First-principles data

Formula, Space group, Case, Functional, Remark, Result
FeNiTe, P-3m1, -, r2SCAN+rVV10, without LO-TO splitting, highest-frequency Γ mode without LO–TO splitting 257 cm-1
Y8GaP3Se4, R-3m, "chlorine replacing selenium (site 2 of 2), 1 in 8", r2SCAN+D3(BJ)-ATM, -, average DOS within approximately ±0.4 eV of the Fermi level 0.305 states/eV per atom
1T-platinum disulphide, P-3m1, "beryllium replacing platinum, 1 in 9", vdW-DF3-opt1, -, energy of substitution 0.6 eV
Na4LiI5, Immm, "neutral I vacancy (site 1 of 3), 50-atom cell", optPBE-vdW, -, cell spin magnetic moment 1.002 Bohr magnetons; maximum spin magnetic moment on a single atom 0.013 Bohr magnetons